| formula | symmetry | system | method | remark | result |
|---|---|---|---|---|---|
| SrPdP | P213 | (001) surface, 12.7 Å film | r²SCAN | - | avg. NN distance rNN 2.556 Å; separation of the film's two opposite outermost atomic planes 11.80 Å; separation of the closest pair of atoms 2.257 Å |
| NaLiV2Se3S | C2/m | - | HSE12 | - | computed band-gap energy 0.65 eV |
| YNiAl4Ge2 | R-3m | (11-20) surface, 10.2 Å film | HSE | - | WF 4.12 eV |
| RbKPtTe2 | Imm2 | - | HSE | doubtful: it includes the strain energy of another functional's geometry | E_f -0.97 eV/atom |
| RhCu2Al3 | P-3m1 | - | HISS | - | DOS within ~0.2 eV of EF 0.172 states/eV per atom |
| PtSeTe | P21/m | - | mBEEF | - | DOS within ~0.2 eV of EF 0.315 states/eV per atom |
| ScHfIr2 | P4/mmm | (110) surface, 11.0 Å film | HSE | doubtful: it includes the strain energy of another functional's geometry | surface energy σ 2.07 J/m2 |
| V6RhSi | Pm-3 | point defect Ga_Si, 1 in 4 | SevenNet-0 (machine-learned potential) | - | substitutional energy 0.76 eV |
| CaCu2Al | - | (11-20) film, about 10 Å thick, with Si for the outermost Al | HSE | - | DOS within ~0.2 eV of EF 0.305 states/eV per atom |
| ZrSbSe | C2/m | - | HISS | - | DOS within ~0.4 eV of EF 0.159 states/eV per atom |
| Au3In4Sb2 | Immm | (010) surface, 7.0 Å film | GGA-PBEsol | doubtful: the cell's symmetry or starting geometry may have kept it from a lower structure | WF 4.31 eV |
| NbRu5NiAl5 | I-4m2 | neutral point defect v_Al (site 2 of 3), 24-atom cell | r²SCAN | - | DOS within ~0.4 eV of EF 0.559 states/eV per atom |